Simulation summary

C3H8ON2 (Fdd2) by r2SCAN+rVV10 -> ΔE$_{hull}$ 96 meV/atom, cohesive energy 4.22 eV per atom, calculated density 1.24 g/cm3
LaAg2BiO2Se2 (P4mm) by HSE06 + spin-orbit coupling -> n$_i$(600 K) 9.5e+15 per cm³, n$_i$(900 K) 3.6e+17 per cm³